SrLaNi8B2 [P6/mmm, hexagonal], (11-20)-oriented surface, no spin
functional: r2SCAN
WF: 3.58 eV

GaGeO3 [R-3, rhombohedral]
functional: HSE06
theoretical electronic band gap: 1.28 eV

K4UO5 [P-1, triclinic]
functional: r2SCAN
ρ_calc: 4.39 g/cm³
E_compound − E_competing phases: -42 meV atom⁻¹
cohesive energy (E_coh): 4.78 eV atom⁻¹

Zn2GeSiN4 [P2_1, monoclinic], Ga on the Zn site
functional: a hydrogen-like model (on r2SCAN's band mass)
remark: a hydrogen-like estimate
donor level below the CBM (HSE06): 0.04 eV
HSE06 trap depth of the deepest defect level, relative to the nearest band edge: 0.04 eV

Lu2PtN2 [I4/mmm, tetragonal], neutral N-site vacancy, N-rich
functional: r2SCAN
defect formation enthalpy ΔH_f: 2.24 eV

Zr2ZnAl3 [R-3m, rhombohedral]
functional: r2SCAN
ΔE_F* (r2SCAN): -2.081 eV

Sr2MgWO6 [P2_1/c, monoclinic]
functional: r2SCAN
volume per atom: 12.4 A^3/atom

Y2Zr3Si4 [P4_12_12, tetragonal], (1 1 0)-oriented surface
functional: r2SCAN+rVV10
WF: 3.92 eV

Sc3Fe7B2 [R-3m, rhombohedral], (10-14)-oriented surface
functional: r2SCAN
surface energy per unit area: 2.42 J/m²

GaAlAsP [R3m], Cr on Al's site
functional: the study of a defect (r2SCAN, against HSE06's band edges)
formation energy of the defect with the Fermi level at mid-gap, under growth conditions that favour it: 1.63 eV

Ag8Sn3RuTe4S8 [Fmm2, orthorhombic], (0 1 0)-oriented surface
functional: r2SCAN+rVV10
surface energy per unit area: 0.40 J/m²

Zr2Pd [I4/mcm], (001) surface
functional: r2SCAN+rVV10
surface energy per unit area: 2.03 J/m²